Computed values

Calculations on a neutral Te vacancy (site 3 of 4) in a sheet of ReTe2 (36-atom cell) with hybrid DFT (HSE06) yield a height difference Δz between the highest and lowest atoms of 4.128 Å, an average outward relaxation of the first-neighbor shell around the defect of -0.003 Å and a maximum host-atom displacement of 0.185 Å. With r2SCAN+D3(BJ), we obtain for a sheet of alpha-TiCl3 (R-3) (2 layers) a height difference Δz between the highest and lowest atoms of 8.631 Å and a mean interlayer distance of 5.852 Å. Calculations on neutral sulfur on the selenium site (site 5 of 5) in a sheet of S5 Se5 Sn4 Ti1 (cell size N$_{atoms}$ = 30) with hybrid DFT (HSE06) yield a height difference Δz between the highest and lowest atoms of 3.169 Å, an average outward relaxation of the first-neighbor shell around the defect of -0.018 Å and a maximum host-atom displacement of 0.074 Å. Calculations on a neutral Ge vacancy (site 2 of 2) in a sheet of GeAs2 (48-atom cell) with hybrid DFT (HSE06) yield a height difference Δz between the highest and lowest atoms of 6.057 Å, an average outward relaxation of the first-neighbor shell around the defect of -0.633 Å and a maximum host-atom displacement of 2.205 Å. With HSE06+D3, we obtain for a nanosheet of H1 Nb1 S2 (R3m) (3 monolayers) a height difference Δz between the highest and lowest atoms of 15.90 Å and a mean interlayer distance of 6.329 Å. Calculations on a neutral Te-on-W antisite (12-fold site) in a sheet of WSTe (36-atom cell) with hybrid DFT (HSE06) yield a height difference Δz between the highest and lowest atoms of 3.774 Å and a maximum host-atom displacement of 0.246 Å. Calculations on a (111) thin film of TaH$_{2}$ (tantalum dihydride) (ca. 10 Å thick, outermost hydrogen exchanged for oxygen) with DFT (PBEsol) yield a height difference Δz between the highest and lowest atoms of 9.888 Å and a shortest interatomic distance between a substituted site and the remainder of the film of 2.094 Å. With DFT (r2SCAN), we obtain for the neutral tantalum vacancy (14-fold site) in a sheet of Se1 Ta2 (cell size N$_{atoms}$ = 54) a height difference Δz between the highest and lowest atoms of 7.263 Å, an average outward relaxation of the first-neighbor shell around the defect of -0.045 Å and a maximum host-atom displacement of 0.182 Å. With DFT (r2SCAN), we obtain for the neutral titanium vacancy in a sheet of Mo1 Se8 Ti2 Zr1 (cell size N$_{atoms}$ = 24) a height difference Δz between the highest and lowest atoms of 3.225 Å, an average outward relaxation of the first-neighbor shell around the defect of 0.108 Å and a maximum host-atom displacement of 0.308 Å. Calculations on a (10$\bar{1}$1) thin film of Ba1 Fe2 H6 (thickness t ≈ 9 Å (ordered-cell indices), Cl substitution at the outermost H sites) with DFT (PBEsol) (remark: doubtful: the cells may differ in a second way, such as a distortion that only some of them made, so their differences needn't come from the stated change) yield a height difference Δz between the highest and lowest atoms of 9.990 Å. Calculations on a neutral Se-on-Pd antisite in a sheet of Pd2Se3 (20-atom cell) with DFT (r2SCAN) yield a height difference Δz between the highest and lowest atoms of 4.002 Å, an average outward relaxation of the first-neighbor shell around the defect of 0.174 Å and a maximum host-atom displacement of 0.227 Å. With DFT (r2SCAN), we obtain for the neutral sulfur vacancy (site 4 of 4) in a sheet of Mo1 S4 Te2 W2 (cell size N$_{atoms}$ = 27) a height difference Δz between the highest and lowest atoms of 3.586 Å, an average outward relaxation of the first-neighbor shell around the defect of -0.026 Å and a maximum host-atom displacement of 0.070 Å. Calculations on Tl substituting for Sn in a sheet of SnPS3 (16.7% Tl) with DFT (PBEsol) yield a height difference Δz between the highest and lowest atoms of 3.714 Å, an average nearest-neighbor distance at the 6-coordinate dopant site of 3.251 Å and a per-atom area change ΔA/A$_{0}$ of 3.459 %. With hybrid DFT (HSE06), we obtain for a neutral Zr-on-Sn antisite in a sheet of ZrSn2Se6 (36-atom cell) a height difference Δz between the highest and lowest atoms of 3.149 Å, an average outward relaxation of the first-neighbor shell around the defect of -0.004 Å and a maximum host-atom displacement of 0.071 Å. Calculations on the neutral selenium vacancy in a sheet of Pd5 Se2 Sn1 (cell size N$_{atoms}$ = 32) with DFT (r2SCAN) yield a height difference Δz between the highest and lowest atoms of 6.947 Å, an average outward relaxation of the first-neighbor shell around the defect of -0.023 Å and a maximum host-atom displacement of 0.051 Å. Calculations on Se substituting for Te in a sheet of GeTe (25% Se) with hybrid DFT (HSE06) yield a height difference Δz between the highest and lowest atoms of 1.565 Å, an average nearest-neighbor distance at the 3-coordinate dopant site of 2.558 Å and a per-atom area change ΔA/A$_{0}$ of -3.389 %. Calculations on the neutral selenium vacancy (next to 3 Bi) in a sheet of As1 Bi1 Se3 (cell size N$_{atoms}$ = 45) with DFT (PBEsol) yield a height difference Δz between the highest and lowest atoms of 6.757 Å, an average outward relaxation of the first-neighbor shell around the defect of -0.079 Å and a maximum host-atom displacement of 0.167 Å. With DFT (PBEsol), we obtain for a (0001) thin film of Au4 Nb1 (thickness ≈ 12 Å, indexed as {111} in the underlying cubic cell) (remark: doubtful) a height difference Δz between the highest and lowest atoms of 9.442 Å. With DFT (r2SCAN), we obtain for the neutral hafnium vacancy (site 1 of 4) in a sheet of Hf4 S1 Se9 Ti1 (cell size N$_{atoms}$ = 30) a height difference Δz between the highest and lowest atoms of 3.598 Å. Calculations on a substitutional yttrium impurity at the hafnium site in a sheet of Hf1 Se4 Te1 (doped with 25% yttrium) with DFT (r2SCAN) yield a height difference Δz between the highest and lowest atoms of 3.275 Å, an average nearest-neighbor distance at the 6-coordinate dopant site of 2.855 Å and a per-atom area change ΔA/A$_{0}$ of 1.156 %. With hybrid DFT (HSE06), we obtain for the neutral iodine vacancy (next to 2 Mg and 1 V) in a sheet of I4 Mg1 V1 (cell size N$_{atoms}$ = 36) a height difference Δz between the highest and lowest atoms of 3.353 Å, an average outward relaxation of the first-neighbor shell around the defect of 0.055 Å and a maximum host-atom displacement of 0.149 Å. With DFT (PBEsol), we obtain for the neutral fluorine vacancy (site 5 of 6) in a sheet of Ca1 F12 Sb2 (cell size N$_{atoms}$ = 30) a height difference Δz between the highest and lowest atoms of 7.509 Å, an average outward relaxation of the first-neighbor shell around the defect of -0.097 Å and a maximum host-atom displacement of 0.181 Å. With HSE06+D3, we obtain for a nanosheet of H2 I1 La1 (R$\bar{3}$m) (1 monolayer) a height difference Δz between the highest and lowest atoms of 7.874 Å and a lattice parameter along the a axis of 4.089 Å. Calculations on the neutral silicon vacancy in a sheet of SiP (silicon monophosphide) (cell size N$_{atoms}$ = 64) with DFT (r2SCAN) yield a height difference Δz between the highest and lowest atoms of 4.375 Å, an average outward relaxation of the first-neighbor shell around the defect of -0.610 Å and a maximum host-atom displacement of 1.135 Å. Calculations on the neutral tellurium vacancy (site 3 of 9) in a sheet of Bi2 Sb2 Sc2 Te9 (cell size N$_{atoms}$ = 30) with DFT (r2SCAN) yield a height difference Δz between the highest and lowest atoms of 7.637 Å, an average outward relaxation of the first-neighbor shell around the defect of -0.053 Å and a maximum host-atom displacement of 0.210 Å. Calculations on the neutral selenium vacancy (site 4 of 4) in a sheet of Se8 V3 W1 (cell size N$_{atoms}$ = 36) with DFT (PBEsol) yield a height difference Δz between the highest and lowest atoms of 3.341 Å, an average outward relaxation of the first-neighbor shell around the defect of 0.321 Å and a maximum host-atom displacement of 0.867 Å. Calculations on a neutral O vacancy (next to 1 Pt and 2 Sn) in a sheet of SnPt2O6 (27-atom cell) with DFT (r2SCAN) yield a height difference Δz between the highest and lowest atoms of 2.014 Å, an average outward relaxation of the first-neighbor shell around the defect of -0.043 Å and a maximum host-atom displacement of 0.147 Å. With DFT (r2SCAN), we obtain for a substitutional arsenic impurity at the selenium site (next to 1 Mo and 2 Ti) in a sheet of Mo1 Se4 Ti1 (doped with 4.17% arsenic) a height difference Δz between the highest and lowest atoms of 3.487 Å, an average nearest-neighbor distance at the 3-coordinate dopant site of 2.651 Å and a per-atom area change ΔA/A$_{0}$ of -0.712 %. With DFT (r2SCAN), we obtain for a neutral Se vacancy in a sheet of Ta2Te2Se (30-atom cell) a height difference Δz between the highest and lowest atoms of 4.295 Å, an average outward relaxation of the first-neighbor shell around the defect of -0.002 Å and a maximum host-atom displacement of 0.161 Å. With DFT (r2SCAN), we obtain for a neutral S vacancy (site 6 of 6) in a sheet of TaSn3S6Se2 (36-atom cell) a height difference Δz between the highest and lowest atoms of 3.626 Å, an average outward relaxation of the first-neighbor shell around the defect of 0.297 Å and a maximum host-atom displacement of 0.602 Å. Calculations on a neutral O vacancy in a sheet of ScOBr (24-atom cell) with DFT (PBEsol) yield a height difference Δz between the highest and lowest atoms of 5.806 Å, an average outward relaxation of the first-neighbor shell around the defect of 0.038 Å and a maximum host-atom displacement of 0.060 Å. With DFT (r2SCAN), we obtain for neutral selenium on the indium site (site 1 of 3) in a sheet of Ga1 In7 Se8 (cell size N$_{atoms}$ = 32) a height difference Δz between the highest and lowest atoms of 5.876 Å, an average outward relaxation of the first-neighbor shell around the defect of 0.134 Å and a maximum host-atom displacement of 0.897 Å.